{"compound": "Na₂Co(SeO₄)₂·2H₂O", "space_group": "P1̄, #2", "system": "at 300 K", "method": "r2SCAN+U", "coherence contribution to lattice thermal conductivity in percent": 20}
{"compound": "Mg₄P₆N₁₂S", "space_group": "I4̄3m, #217", "system": "at 300 K", "method": "r²SCAN", "coherence contribution to lattice thermal conductivity in percent": 2}